First-principles data

When a (110) film of ScYN2 (about 10 Å thick ({100} on the underlying cubic axes), with Al for the outermost Y) is calculated with PBE, the calculated band gap is 0.47 eV.

When the (11-20) surface of SnSi3 (R3m) (4.1 Å film, hydrogen-capped) is calculated with r2SCAN, the calculated band gap is 2.27 eV.

When orthorhombic Be3PBi (No. 25) is calculated with PBE, the calculated band gap is 0.00 eV.

When the (100) surface of GeSiO4 (Pmn21) (7.0 Å film) is calculated with HSE06@PBE, the calculated band gap is 2.92 eV.

When orthorhombic SnGe2Si21 (No. 35) is calculated with LDA (remark: doubtful: the gap is so narrow that the bands may be crossed or inverted), the calculated band gap is 0.10 eV.

Experiment gives bulk CuCl (F-43m) a band gap of 3.4 eV. When the (110) surface plane of gamma-copper(I) chloride (7.5 Å film) is calculated with PBEsol, the calculated band gap is 1.41 eV.

When rock-salt TiC (Fm-3m) is calculated with LDA, the calculated band gap is 0.00 eV.

As measured, bulk LiGaSe2 (Pna21) has a band gap of 3.65 eV (single crystal, 298 K). We ran PBEsol on the (11-20) surface plane of rhombohedral lithium gallium selenide (No. 160) (4.1 Å film) and found that its calculated band gap is 2.55 eV.